DFT results

According to PBEsol, the band of the symmetric N-C stretch of CH3 bonded to N (mixed with the rock of CH3 bonded to N; one mode per cell) at the reacting site after the step O-H* + Mo(NtBu)2(NMe2)2 → O-Mo(NtBu)2(NMe2)* + HNMe2 on α-cristobalite SiO2(101) with 4.9 single silanols per nm² (1.6 nm² cell) (remark: not checked against measurements; the product may have lower forms; rough, from few k-points) has an infrared intensity (per cell, summed over both in-plane directions) of 100 km/mol.